DFT results

According to DFT-LDA, the titanium chromium sulfide Ti$_3$Cr$_3$S (Cm) has a length of lattice vector a of 4.844 Å, a b-axis lattice constant of 7.632 Å, a c-axis length of 4.994 Å, a volumetric mass density of 5.974 g/cm³, an average nearest-neighbor distance of 2.275 Å and a cell angle beta (conventional cell) of 92.93 degrees. According to GGA-PBE, intermetallic Ti$_2$TaWCo$_8$ (R3m) has a length of lattice vector a of 4.701 Å, a c-axis length of 23.04 Å, a volumetric mass density of 10.53 g/cm³, an average nearest-neighbor distance of 2.465 Å, a minimum first-shell distance around Ta of 2.713 Å and a longest Ta–neighbour distance in the first coordination sphere of 2.926 Å. According to r2SCAN meta-GGA, intermetallic AuCu$_3$Sn$_4$ (C2) (ε$_{biax}$ = -0.5% in the (001) plane) has a length of lattice vector a of 11.05 Å, a b-axis lattice constant of 7.259 Å, a c-axis length of 8.439 Å, a volumetric mass density of 9.130 g/cm³, an average nearest-neighbor distance of 2.597 Å and a minimum first-shell distance around Au of 2.610 Å. According to PBE+D3(BJ), ordered Cd$_{0.5}$Hg$_{0.5}$BrI (P$\bar{4}$m2) (uniaxial [110] strain of +0.5%) has a length of lattice vector a of 4.319 Å, a c-axis length of 11.81 Å, a volumetric mass density of 5.478 g/cm³, an average nearest-neighbor distance of 2.742 Å, a minimum first-shell distance around Cd of 2.804 Å and a longest Cd–neighbour distance in the first coordination sphere of 2.804 Å. According to PBE+U, Co2Re2O7 (R-3m) has a length of lattice vector a of 7.126 Å and a c-axis length of 17.44 Å. At the GGA-PBE level, the niobium rhenium silicide NbReSi$_4$ (C2/m) shows a length of lattice vector a of 8.559 Å, a b-axis lattice constant of 3.229 Å, a c-axis length of 6.506 Å, a volumetric mass density of 7.810 g/cm³, an average nearest-neighbor distance of 2.633 Å and a cell angle beta (conventional cell) of 112.2 degrees. According to GGA-PBE, intermetallic AgCu$_3$Ni$_2$Sn$_2$ (Amm2) has a length of lattice vector a of 4.391 Å, a b-axis lattice constant of 5.694 Å, a c-axis length of 9.466 Å, a volumetric mass density of 9.168 g/cm³, an average nearest-neighbor distance of 2.644 Å and a minimum first-shell distance around Sn of 2.670 Å. According to GGA-PBEsol, Ag1 C1 Li1 Se3 (Cc) (P = 3 GPa) has a length of lattice vector a of 10.62 Å, a b-axis lattice constant of 6.225 Å, a c-axis length of 7.551 Å, a volumetric mass density of 5.286 g/cm³, an average nearest-neighbor distance of 2.083 Å and a minimum first-shell distance around Li of 2.550 Å. At the GGA-PBE level, rhombohedral BiFeO$_3$ (R3c) (P = 2.5 GPa) shows a length of lattice vector a of 5.590 Å, a c-axis length of 13.81 Å, a volumetric mass density of 8.340 g/cm³ and an average nearest-neighbor distance of 2.024 Å. Measurements on BiFeO3 (rhombohedrally distorted perovskite, R3c) at ambient pressure find a = 5.579, c = 13.869 Å (ceramic, 298 K). Measurements on BiFeO3 (perovskite, R3c) at ambient pressure find a density of 8.331 g/cm³ (from unit-cell volume). At the r2SCAN meta-GGA level, H1 Mg2 P1 (P$\bar{6}$m2) (P = 6 GPa) shows a length of lattice vector a of 4.133 Å, a c-axis length of 4.732 Å, a volumetric mass density of 1.912 g/cm³, an average nearest-neighbor distance of 2.366 Å and an average nearest-neighbor distance at the 5-coordinate Mg site of 2.378 Å. At the GGA-PBE level, the potassium lanthanum titanium oxide KLaTi$_2$O$_6$ (Pmm2) (uniaxial [001] strain of +2.4%) shows a length of lattice vector a of 3.912 Å, a b-axis lattice constant of 7.817 Å, a c-axis length of 4.097 Å, a volumetric mass density of 4.900 g/cm³, an average nearest-neighbor distance of 2.053 Å and a minimum first-shell distance around Ti of 1.834 Å. According to GGA-PBEsol, Al3PAsSb (Cm) (+4.5% biaxial strain in the (001) plane) has a length of lattice vector a of 14.13 Å, a b-axis lattice constant of 4.263 Å, a c-axis length of 5.559 Å, a volumetric mass density of 3.394 g/cm³, an average nearest-neighbor distance of 2.473 Å and a minimum first-shell distance around As of 2.475 Å. According to GGA-PBEsol, SiGe (Imm2) has a length of lattice vector a of 3.917 Å, a b-axis lattice constant of 6.773 Å, a c-axis length of 6.781 Å, a volumetric mass density of 3.719 g/cm³, an average nearest-neighbor distance of 2.377 Å and a minimum first-shell distance around Si of 2.367 Å. According to GGA-PBE, Cd1 O3 Si1 (C2/m) (ε$_{biax}$ = -4.5% in the (100) plane) has a length of lattice vector a of 16.92 Å, a b-axis lattice constant of 2.860 Å, a c-axis length of 5.801 Å, a volumetric mass density of 4.459 g/cm³, an average nearest-neighbor distance of 1.745 Å and a minimum first-shell distance around Cd of 2.165 Å. Measurements on unstrained Cd1 O3 Si1 (P21/c) find a density of 4.928 g/cm³. According to GGA-PBEsol, tetragonal BaTiO$_3$ (uniaxial [001] strain of +1%) has a length of lattice vector a of 3.959 Å, a c-axis length of 4.111 Å, a volumetric mass density of 6.010 g/cm³, an average nearest-neighbor distance of 2.085 Å, a minimum first-shell distance around Ba of 2.790 Å and a longest Ba–neighbour distance in the first coordination sphere of 2.918 Å. As measured, unstrained BaTiO3 (tetragonal, P4mm) has a = 3.995, c = 4.034 Å (phase stable 278-393 K) and a density of 6.02 g/cm³ (calculated from crystal structure). At the r2SCAN meta-GGA level, the beryllium rhenium nitride BeReN$_2$ (P6$_3$/mmc) shows a length of lattice vector a of 2.744 Å, a c-axis length of 10.16 Å, a volumetric mass density of 11.19 g/cm³ and an average nearest-neighbor distance of 1.984 Å. At the GGA-PBE level, Li2VCrO4 (C2/m) shows a length of lattice vector a of 9.935 Å, a b-axis lattice constant of 2.903 Å, a c-axis length of 4.970 Å, a volumetric mass density of 4.245 g/cm³, an average nearest-neighbor distance of 2.028 Å and a cell angle beta (conventional cell) of 99.27 degrees. According to GGA-PBEsol, rhombohedral double perovskite Ba$_2$BiTaO$_6$ has a length of lattice vector a of 6.088 Å, a c-axis length of 14.65 Å, a volumetric mass density of 8.058 g/cm³, an average nearest-neighbor distance of 2.174 Å and a longest Ba–neighbour distance in the first coordination sphere of 3.080 Å. According to GGA-PBE, Gd1 K1 Se1 Te1 (R3m) (ε$_{biax}$ = +1.5% in the (0001) plane) has a length of lattice vector a of 4.461 Å, a c-axis length of 23.69 Å, a volumetric mass density of 4.916 g/cm³, an average nearest-neighbor distance of 3.119 Å, a minimum first-shell distance around Gd of 2.965 Å and a longest Gd–neighbour distance in the first coordination sphere of 3.136 Å. At the GGA-PBE level, Mo2Ru5Co (Amm2) (+1% biaxial strain in the (010) plane) shows a length of lattice vector a of 4.350 Å, a b-axis lattice constant of 5.410 Å, a c-axis length of 9.519 Å, a volumetric mass density of 11.21 g/cm³, an average nearest-neighbor distance of 2.668 Å and a minimum first-shell distance around Ru of 2.636 Å. At the GGA-PBEsol level, the cesium lead iodide CsPbI$_3$ (P4/mbm) (ε$_{biax}$ = -3% in the (001) plane) shows a length of lattice vector a of 8.333 Å, a c-axis length of 6.455 Å, a volumetric mass density of 5.341 g/cm³, an average nearest-neighbor distance of 3.261 Å, a minimum first-shell distance around Pb of 3.092 Å and a longest Pb–neighbour distance in the first coordination sphere of 3.228 Å. In experiments on unstrained CsPbI3 (β, tetragonal perovskite, P4/mbm), a = 8.827, c = 6.299 Å (high-temperature phase). According to GGA-PBEsol, F1 Hf1 N1 (F$\bar{4}$3m) has a length of lattice vector a of 5.121 Å, a volumetric mass density of 10.46 g/cm³ and an average nearest-neighbor distance of 2.217 Å. According to rev-vdW-DF2, ordered GeS$_{0.25}$Se$_{0.75}$ (Pm) (P = 6 GPa) has a length of lattice vector a of 4.071 Å, a b-axis lattice constant of 3.782 Å, a c-axis length of 10.42 Å, a volumetric mass density of 5.791 g/cm³, an average nearest-neighbor distance of 2.513 Å and a minimum first-shell distance around Ge of 2.406 Å. According to GGA-PBEsol, the scandium nitride ScN (P6$_3$/mmc) (P = 10 GPa) has a length of lattice vector a of 3.621 Å, a c-axis length of 4.387 Å, a volumetric mass density of 3.930 g/cm³, an average nearest-neighbor distance of 2.091 Å and an average nearest-neighbor distance at the 5-coordinate Sc site of 2.132 Å. Experiment gives ScN (cubic, Fm-3m) at ambient pressure a density of 4.21 g/cm³ (theoretical (fully dense) density).